C_O near the a-SiO<sub>2</sub>/a-InGaZnO<sub>4</sub> interface, 5.4 Å into the a-InGaZnO<sub>4</sub> from interface 1 by r²SCAN (remark: one site in one model; one charge is only metastable; includes a wider rearrangement of the stack; an unsure charge correction; its depth differs with its charge; the same calculation in HSE06 missed its lab check) -> defect level (+4/+3) above E<sub>V</sub> of a-InGaZnO<sub>4</sub> 2.54 eV